Sr-doped polar orthorhombic HfO2 (Pca2₁) with Sr on 3.12% of cation sites and charge-compensating vacancies on 1.56% of O sites, (111) epitaxial film, biaxial strain of 0%, alloy modelled by one Hf31SrO63 SQS, spatially uniform switching via a tetragonal structure by PBEsol (remark: the same calculation in r2SCAN+rVV10 missed its lab check; the tetragonal structure is distorted; real films switch at far lower fields) => intrinsic coercive field from the path's steepest slope (forward) 17.9 MV/cm, intrinsic coercive field from the path's steepest slope (backward) 12.1 MV/cm
amorphous GaZnO_x (Ga/Zn = 5/1), O atom (bonded to 4 Ga; 3.57 Å from the defect) at an O vacancy (charge +2; the missing O was bonded to 2 Ga and 2 Zn; nearest metals Ga at 2.2 Å, Ga at 2.4 Å, Zn at 2.5 Å, Zn at 2.7 Å and Ga at 3.0 Å) by HSE06 on r²SCAN geometries (remark: such values missed their lab check; a learned potential made the glass; includes a lasting rearrangement of the glass; the sign means little, as η is near 1) => quadrupole coupling C_Q of ¹⁷O 2.38 MHz
*RuH2(PF3)3 → *RuH(PF3)3 + *H on RuAl(100) (Al-terminated) by rev-vdW-DF2 (remark: this method puts whole depositions too far uphill) => reaction energy (each species adsorbed separately) -0.89 eV
the reaction CHC(C)OH* → CHC(C)O* + H* on Rh(211) by rev-vdW-DF2 (remark: this method missed its lab check) => activation barrier from the adsorbed reactant 0.77 eV
[In(N2H5)(OH)(H2O)4]³⁺(aq), octahedral, singlet, ligand bound by 1 amine N, protonated at amine N; ligand, in any protonation state: hydrazine by B3LYP-D4/C-PCM with 12 explicit outer waters => mean bond length from In to the ligand's amine N 2.347 Å, mean bond length from In to hydroxide 2.095 Å, mean bond length from In to water 2.217 Å, number of hydrogen bonds donated to the outer waters 11, number of hydrogen bonds accepted from the outer waters 2
hydroxylated m-ZrO2(-111) surface (4.5 bridging OH/nm²), reaction C3H9Si* + H2 → C3H10Si + H* at a full inhibitor layer of (dimethylamino)trimethylsilane (bound by SiMe3(NMe2) + H* → SiC3H9* + C2H7N; 3.0 per nm²), 1.33 nm² surface unit cell, gas-phase pressure of 10 Pa by transition-state theory on rev-vdW-DF2//r²SCAN+rVV10 (remark: r2SCAN+rVV10 missed its lab check on layers' densities and losses; with estimated vibrations) => log10 of the rate constant of the reaction from the adsorbed state in s⁻¹ (250 °C) -11.3
amorphous GaZnO_x (Ga/Zn = 1/5), Zn atom (neighbours O at 1.93, 1.93 and 1.99 Å; nearest metal Zn at 2.53 Å; 2.21 Å from the defect) at an O vacancy (charge +1; the missing O was bonded to 5 Zn; nearest metals Zn at 2.2 Å, Zn at 2.2 Å, Zn at 2.3 Å, Zn at 2.4 Å and Zn at 2.7 Å) by LAK on r²SCAN geometries (remark: not checked against measurements; a learned potential made the glass; it may ionize in a larger cell; the isotropic part lacks core polarization; this form is never the stable one in HSE06) => isotropic ⁶⁷Zn hyperfine coupling 131 MHz, principal ⁶⁷Zn hyperfine value (smallest in size) 120 MHz, principal ⁶⁷Zn hyperfine value (middle in size) 123 MHz, principal ⁶⁷Zn hyperfine value (largest in size) 149 MHz
amorphous In-Ga oxide (In:Ga = 3:1), Ga atom (bonded to 4 O; 3.78 Å from the defect) at interstitial H (charge -1; as a hydroxyl; nearest metals In at 2.6 Å, In at 2.6 Å, In at 2.6 Å, In at 2.8 Å and In at 3.1 Å) by HSE06 on r²SCAN geometries (remark: such values missed their lab check; a learned potential made the glass; it may ionize in a larger cell; metals trap two of the electrons, and in HSE06 such forms are almost never as stable as charge +1; includes a lasting rearrangement of the glass) => quadrupole coupling C_Q of ⁷¹Ga -21.0 MHz